Zn3PAs [P-6m2] / SevenNet-l3i5 (machine-learned potential) / bulk modulus 68 GPa
TiTaCr2C2 [P4mm] / SevenNet-0 (machine-learned potential) / bulk modulus 270 GPa